At the r2SCAN level, tin substituting for aluminum (SnAl) (next to 1 Cu and 6 Pt) in Pt3CuAl4 (R3) (6.25% Sn) shows an a of 6.903 Å, a length of lattice vector c of 8.455 Å, a mean dopant-site bond length (CN = 7) of 2.706 Å and a ΔV_atom/V_atom of 1.971 %. According to PBE, Ga4AlP5 (I-4m2) has an a of 3.895 Å, a length of lattice vector c of 27.48 Å, a volumetric mass density of 3.672 g/cc, a nearest-neighbor distance averaged over all atoms of 2.382 Å and a shortest interatomic distance d_min of 2.379 Å. At the PBEsol level, Ga substituting for Ge (next to 1 Ge and 3 Si) in Ge2Si5 (R-3m) (8.33% Ga) shows an a of 3.888 Å, a length of lattice vector c of 66.49 Å, a mean dopant-site bond length (CN = 4) of 2.389 Å and a ΔV_atom/V_atom of -0.009 %. According to PBE, boron substituting for carbon (BC) (site 1 of 4) in 8H-SiC (P63mc) (3.12% B) has an a of 3.100 Å, a length of lattice vector c of 20.33 Å, a mean dopant-site bond length (CN = 4) of 1.958 Å and a ΔV_atom/V_atom of 0.700 %.